| crystal | space group | case | method | remark | isotropic ²⁷Al hyperfine coupling a [MHz] | axial ²⁷Al hyperfine coupling b (A∥ = a + 2b) [MHz] |
|---|---|---|---|---|---|---|
| α-Al2O3 | R-3c | interstitial Mo, charge +1, spin 1/2, about Ci symmetry, nucleus: Al with 6 O at 1.84 to 1.98 Å, 3.69 Å from the atom with the most spin, mean of 2 alike | PBEsol on HSE06 geometries | the isotropic part lacks core polarization | 4.45 | 0.58 |
| w-AlN | - | Si-O pair (Si_Al–O_N), charge +1, spin 1/2, about Cs symmetry, nucleus: Al with 4 N at 1.87 to 1.92 Å, 3.02 Å from the atom with the most spin, mean of 2 alike | HSE | this charge is never the stable one; the isotropic part lacks core polarization | 30.2 | 1.75 |